{"compound": "bare GaN(10-10)", "system": "surface N atom (bonded to 3 Ga, and to Sn of the adsorbate; 0.1 Å above the adsorbate-free surface's top heavy atom) beside intact adsorbed Sn(NMe2)4, coverage 1.01 per nm²", "method": "r²SCAN on r²SCAN+rVV10 geometries", "N Bader charge (ground state) [e]": -1.58, "final-state Bader charge of N, including the core-hole charge [e]": -1.34}
{"compound": "NiSi2", "space_group": "Fm-3m", "system": "one N atom captured by the Ni monovacancy, N at a site neighboring 3 Si", "method": "DFT (r2SCAN)", "Bader charge on N [e]": -2.28, "N Bader volume [Å^3]": 13.3}
{"compound": "a-SiO2 functionalized with OH at 4.1 groups/nm²", "system": "N atom (in C2H6NSb; bonded to 2 C and Sb) of the adsorbed product of the step O-H* + O-Sb(NMe2)2* → (O)2Sb(NMe2)* + HNMe2 (earlier: Sb(NMe2)3 binds at O-H and loses NMe2 as HNMe2), adsorbate coverage of 0.69 per nm²", "method": "r²SCAN on r²SCAN+rVV10 geometries", "remark": "one small patch, and a learned potential made the glass; the surface is metastable, as it has a lower form; the product may have lower forms; less sure, as electrons probably drifted into a level that the hole pulls down", "final-state Bader charge of N, including the core-hole charge [e]": -1.20, "number of electrons gained by the adsorbate on core-hole formation from Bader analysis, which overestimates the charge transfer": 0.18}
{"compound": "cubic In2O3", "system": "N–Mo defect pair (NO–MoIn), charge +2, on the In site with 6 O at 2.13 to 2.23 Å, atom: N with 1 Mo at 1.75 Å and 3 In at 2.36 to 2.45 Å, part of the defect", "method": "DFT (r2SCAN)", "net Bader charge on N in the ground state [e]": -1.22}
{"compound": "TiN(111) slab capped by a complete layer of NH in place of the next N plane", "system": "surface N atom (bonded to H and 3 Ti, and to Hf of the adsorbate; donating an H bond to O; level with the adsorbate-free surface's top heavy atom; one of 3 alike) beside intact adsorbed Hf(OMe)4, adsorbate coverage of 1.08 per nm²", "method": "r²SCAN on r²SCAN+rVV10 geometries", "remark": "an idealized termination", "N Bader charge (ground state) [e]": -1.58, "final-state Bader charge of N, including the core-hole charge [e]": -1.40, "max–min spread in initial-state N 1s chemical shifts among like atoms [eV]": 0.16}
{"compound": "pristine iridium (111) substrate", "system": "N atom (bonded to 2 C and Zr; one of 2 alike) of intact adsorbed Zr(NEtMe)4, adsorbate coverage of 0.63 per nm²", "method": "r²SCAN on r²SCAN+rVV10 geometries", "N Bader charge (ground state) [e]": -1.26, "final-state Bader charge of N, including the core-hole charge [e]": -1.19, "number of electrons gained by the adsorbate on core-hole formation from Bader analysis, which overestimates the charge transfer": 0.57}
{"compound": "clean, distorted cubic TaN(100) surface", "system": "surface N atom (bonded to 4 Ta, and to Hf of the adsorbate; 0.2 Å above the adsorbate-free surface's top heavy atom) beside intact adsorbed Hf(NMe2)4, adsorbate coverage of 0.65 per nm²", "method": "r²SCAN on r²SCAN+rVV10 geometries", "remark": "the thin slab distorts; the surface is metastable, as it has a lower form", "N Bader charge (ground state) [e]": -1.66, "final-state Bader charge of N, including the core-hole charge [e]": -1.40}
{"compound": "clean Cu2O(111) surface", "system": "N atom (in C8H21N2Si; bonded to H, C and Si; donating an H bond to O) of reacted SiH2(NHtBu)2 (split into C8H21N2Si (on Cu and O) and OH (with O from the slab, with no bond to the surface)), adsorbate coverage of 0.81 per nm²", "method": "r²SCAN on r²SCAN+rVV10 geometries", "remark": "another termination may be more stable; the surface is metastable, as it has a lower form; includes a rearrangement of the slab; other products may be lower", "N Bader charge (ground state) [e]": -1.63, "final-state Bader charge of N, including the core-hole charge [e]": -1.39, "number of electrons gained by the adsorbate on core-hole formation from Bader analysis, which overestimates the charge transfer": 0.20}
{"compound": "AlN", "system": "N–Sc defect pair (N_{i}–Sc_{Al}), charge state -3", "method": "DFT (r2SCAN)", "atoms-in-molecules (AIM) charge of one nitrogen atom 1.1 Å from the defect's center [e]": -2.30, "atoms-in-molecules (AIM) charge of one nitrogen atom 1.9 Å from the defect's center [e]": -2.22, "atoms-in-molecules (AIM) charge of one nitrogen atom 2.0 Å from the defect's center [e]": -2.23, "average Bader charge of 2 Al atoms 2.2 Å from the defect center [e]": 2.41, "average Bader charge of 2 Al atoms 2.3 Å from the defect center [e]": 2.41, "atoms-in-molecules (AIM) charge of one nitrogen atom 2.6 Å from the defect's center [e]": -2.39}
{"compound": "h-BN", "system": "N–Be defect pair (NB–BeB), using measured cell parameters, net charge +1", "method": "DFT (r2SCAN)", "atoms-in-molecules (AIM) charge of one nitrogen atom 0.7 Å from the defect's center [e]": -0.97, "atoms-in-molecules (AIM) charge of one nitrogen atom 1.3 Å from the defect's center [e]": 0.07, "atoms-in-molecules (AIM) charge of one nitrogen atom 1.8 Å from the defect's center [e]": -1.14, "atoms-in-molecules (AIM) charge of one nitrogen atom 2.0 Å from the defect's center [e]": -2.22, "average Bader charge of 2 B atoms 2.2 Å from the defect center [e]": 2.21, "atoms-in-molecules (AIM) charge of one nitrogen atom 2.6 Å from the defect's center [e]": -1.19}
{"compound": "amorphous HfO2 sandwiched between Ti3AlC(001) electrodes", "system": "added N atom (bonded to 3 Ti at 2.01 to 2.34 Å, 2 Al at 2.07 to 2.09 Å and 1 Hf at 2.34 Å; 0.3 Å outside the electrode's outer plane) at interstitial N (0.3 Å outside the electrode's outer plane) in a stack", "method": "DFT (r2SCAN)", "remark": "one small model of the interface; the stack's own moments are left out", "N Bader charge (ground state) [e]": -2.14}
{"compound": "GaP", "system": "vacancy–N defect pair (VP–NP), charge +1, atom: N with 4 Ga at 1.96 to 2.09 Å, part of the defect", "method": "DFT (r2SCAN)", "net Bader charge on N in the ground state [e]": -1.35}
{"compound": "pristine aluminum (111) substrate", "system": "N atom (bonded to 2 C and Hf, and to Al of the surface; one of 2 alike) of intact adsorbed Hf(NEtMe)4, adsorbate coverage of 0.69 per nm²", "method": "r²SCAN on r²SCAN+rVV10 geometries", "N Bader charge (ground state) [e]": -1.46, "final-state Bader charge of N, including the core-hole charge [e]": -1.30, "number of electrons gained by the adsorbate on core-hole formation from Bader analysis, which overestimates the charge transfer": 0.48}
{"compound": "bare β-Si3N4 (10-10) surface", "system": "N atom (bonded to 3 H, and to Si of the surface) of intact adsorbed NH3, adsorbate coverage of 0.76 per nm²", "method": "r²SCAN on r²SCAN+rVV10 geometries", "N Bader charge (ground state) [e]": -1.45, "final-state Bader charge of N, including the core-hole charge [e]": -1.44, "number of electrons gained by the adsorbate on core-hole formation from Bader analysis, which overestimates the charge transfer": 0.16}
{"compound": "single N atom inserted into amorphous Ti35Al15N50", "system": "in one cell, at the most stable site, with nearby atoms Al 1.84, Ti 1.89, Ti 2.06, Ti 2.26, Ti 2.40 Å away", "method": "DFT (r2SCAN)", "remark": "a learned potential made the glass", "Bader charge on N [e]": -1.86, "approximate V̄_N per atom [Å^3]": 5.5, "change in net moment of the cell on inserting nitrogen [μB]": 1.41, "maximum host-atom displacement (Al atom) [Å]": 0.45}
{"compound": "Ru(0001), with a quarter layer of O in hcp hollows (2×2)", "system": "N atom (bonded to H, and to 3 Ru of the surface) of intact adsorbed NH, coverage 0.99 per nm²", "method": "r²SCAN on r²SCAN+rVV10 geometries", "N Bader charge (ground state) [e]": -1.04, "final-state Bader charge of N, including the core-hole charge [e]": -1.11, "number of electrons gained by the adsorbate on core-hole formation from Bader analysis, which overestimates the charge transfer": 0.89}
{"compound": "clean diamond(100) in the symmetric-dimer (2×1) structure", "system": "N atom (in C8H23HfN4; bonded to 2 C and Hf, and to C of the surface) of reacted Hf(NMe2)4 (split into C8H23HfN4 (on C) and H (on C)), adsorbate coverage of 0.99 per nm²", "method": "r²SCAN on r²SCAN+rVV10 geometries", "remark": "other products may be lower", "N Bader charge (ground state) [e]": -1.10, "final-state Bader charge of N, including the core-hole charge [e]": -1.11, "number of electrons gained by the adsorbate on core-hole formation from Bader analysis, which overestimates the charge transfer": 0.48}
{"compound": "monoclinic HfO2 (-111) surface after fluorination (18.3 × 10¹⁴ F atoms/cm²)", "system": "N atom (bonded to 3 C, and to Hf of the surface) of intact adsorbed NMe3, adsorbate coverage of 0.76 per nm²", "method": "r²SCAN on r²SCAN+rVV10 geometries", "remark": "the surface is metastable, as it has a lower form; a bond of the surface opens", "N Bader charge (ground state) [e]": -1.18, "final-state Bader charge of N, including the core-hole charge [e]": -1.15, "number of electrons gained by the adsorbate on core-hole formation from Bader analysis, which overestimates the charge transfer": 0.17}
{"compound": "InP", "system": "P–N defect pair (PIn–NP), charge 0, atom: N with 3 In at 2.12 Å, part of the defect", "method": "DFT (r2SCAN)", "net Bader charge on N in the ground state [e]": -1.23}
{"compound": "clean GaAs(110) surface", "system": "N atom (in C6H14N; bonded to 2 C, and to Ga of the surface) of the adsorbed product of the step SiH3(NiPr2) → SiH3* + NiPr2*, adsorbate coverage of 0.74 per nm²", "method": "r²SCAN on r²SCAN+rVV10 geometries", "remark": "the product may have lower forms", "N Bader charge (ground state) [e]": -1.26, "final-state Bader charge of N, including the core-hole charge [e]": -1.19, "number of electrons gained by the adsorbate on core-hole formation from Bader analysis, which overestimates the charge transfer": 0.35}
{"compound": "pristine hexagonal La2O3(0001)", "system": "N atom (bonded to 2 C and Hf, and to La of the surface; one of 3 alike) of intact adsorbed Hf(NMe2)4, adsorbate coverage of 0.83 per nm²", "method": "r²SCAN on r²SCAN+rVV10 geometries", "remark": "a little less sure, as it converged slowly", "final-state Bader charge of N, including the core-hole charge [e]": -1.21, "number of electrons gained by the adsorbate on core-hole formation from Bader analysis, which overestimates the charge transfer": 0.16}
{"compound": "amorphous SiO2 between TiN(001) electrodes with 1.7 more O per nm²", "system": "N atom (bonded to 5 Ti at 2.04 to 2.11 Å; 2.1 Å from the defect's centre; 2.2 Å into the electrode from the electrode's outer plane) at a Ti vacancy (in the electrode's outer plane) in a stack", "method": "DFT (r2SCAN)", "remark": "one small model of the interface", "N Bader charge (ground state) [e]": -1.69}
{"compound": "pristine cobalt (0001) substrate", "system": "N atom (in C6H14N; bonded to 2 C, and to 2 Co of the surface) of the adsorbed product of the step SiH3(NiPr2) → SiH3* + NiPr2*, adsorbate coverage of 1.19 per nm²", "method": "r²SCAN on r²SCAN+rVV10 geometries", "remark": "the product may have lower forms", "N Bader charge (ground state) [e]": -1.11, "final-state Bader charge of N, including the core-hole charge [e]": -1.13, "number of electrons gained by the adsorbate on core-hole formation from Bader analysis, which overestimates the charge transfer": 0.67}
{"compound": "a-Si2N2O with 1.7 NH2/nm², 3.4 OH/nm² and 3.4 NH/nm²", "system": "surface N atom (bonded to 2 H and Si, and to C of the adsorbate; donating 2 H bonds to N; 0.7 Å below the adsorbate-free surface's top heavy atom) beside intact adsorbed butanal, adsorbate coverage of 0.85 per nm²", "method": "r²SCAN on r²SCAN+rVV10 geometries", "remark": "one small patch, and a learned potential made the glass; the surface is metastable, as it has a lower form", "N Bader charge (ground state) [e]": -1.35, "final-state Bader charge of N, including the core-hole charge [e]": -1.32}